Crystal; Symmetry; Method; Remark; Result
LuMgNS; P4/mmm; TASK; -; direction-averaged hole mass mh (harmonic mean) 0.376 m0
In3PAs2; Imm2; r2SCAN meta-GGA; -; "direction-averaged hole mass mh (harmonic mean) 0.078 m0; Hill-averaged shear modulus GH 30.86 GPa; Young's modulus (Voigt–Reuss–Hill average) 79.22 GPa; Poisson's ratio (Hill) 0.283; empirically estimated Vickers hardness 4.660 GPa"
SnCdBaO4; Pmc2_1; r2SCAN meta-GGA; doubtful: two programs disagree under PBEsol; direction-averaged hole mass mh (harmonic mean) 2.708 m0
ZrCdK2O4; I-4; r2SCAN+D3(BJ)-ATM; doubtful; direction-averaged hole mass mh (harmonic mean) 3.028 m0